compound	symmetry	system	functional	remark	result
MoGaB4 (molybdenum gallium boride)	Immm, no. 71	-	DFT-LDA	-	density of states within about 0.2 eV of the Fermi level 0.384 states/eV per atom
La2ScAg3 intermetallic	P4/mmm, no. 123	using the Ca2ScAg3 cell parameters	mBEEF	-	density of states within about 0.2 eV of the Fermi level 0.776 states/eV per atom
EuAgSeF	P4/nmm	+3% uniaxial strain along [110]	SOGGA	-	density of states within about 0.2 eV of the Fermi level 2.570 states/eV per atom; spin polarisation near the Fermi level 98.64 %; largest spin moment on one atom 6.590 μB; energy relative to the unstrained cell 3.823 meV/atom; uniaxial stress, positive in tension 2.188 GPa
Ti2Ru3	I4/mmm	-	r²SCAN	-	density of states within about 0.2 eV of the Fermi level 0.696 states/eV per atom; Drude plasma energy (mean over directions) 4.357 eV; Drude plasma energy (in the basal plane) 4.824 eV; Drude plasma energy (along c) 3.226 eV; resistivity times mean free path, ρλ (mean over directions) 11.16 10⁻¹⁶ Ω m²; resistivity times mean free path, ρλ (in the basal plane) 9.311 10⁻¹⁶ Ω m²
Hf2Se2Te4Zr	P3m1, no. 156	under uniaxial strain of +1.6% in the [11-20] direction, other dimensions fixed	HSE06+D3(BJ)	-	density of states within about 0.2 eV of the Fermi level 0.124 states/eV per atom; energy relative to the unstrained cell 2.093 meV/atom; uniaxial stress, positive in tension 1.610 GPa
Sc3Pd2Ga3Si (scandium palladium gallium silicide)	P-62m, no. 189	using the Sc3Pd2Al3Si cell parameters	TM	doubtful	density of states within about 0.2 eV of the Fermi level 0.354 states/eV per atom
LaAg3Zn2	P6/mmm	on the lattice of LaPt3Zn2	BEEF-vdW	-	density of states within about 0.2 eV of the Fermi level 0.557 states/eV per atom
Hf2TiNbN4 (hafnium titanium niobium nitride)	P3m1, no. 156	-	rev-vdW-DF2	-	density of states within about 0.2 eV of the Fermi level 0.386 states/eV per atom